DFT results

According to PET-MAD-S 1.6+D3(BJ) (machine-learned potential), sodium tantalum oxide (NaTaO$_3$) in R$\bar{3}$ (remark: without LO-TO splitting) has a highest optical phonon frequency at Γ of 772 1/cm.